Computed values

r2SCAN run on interstitial H in a-InGaZnO4 cooled at a rate of 270 K ps⁻¹, charge -1, with H bonded to Ga at 1.56 Å, and 2.60 Å from the nearest O (remark: a learned potential made the glass; this method's wavenumbers just missed their lab check) finished: highest harmonic wavenumber of H = 1899 cm-1, Bader charge of H = -0.39 e